First-principles data

Formula  Space group  Theory  Rms displacement at 298 K (Sn, a) [Å]  Rms displacement at 298 K (Sn, b) [Å]  Rms displacement at 298 K (Sn, c) [Å]  Rms displacement at 298 K (O, a) [Å]  Rms displacement at 298 K (O, b) [Å]  Rms displacement at 298 K (O, c) [Å]
FeSc₂SnO₆  P1  r2SCAN+U  0.059  0.059  0.062  0.073  0.073  0.078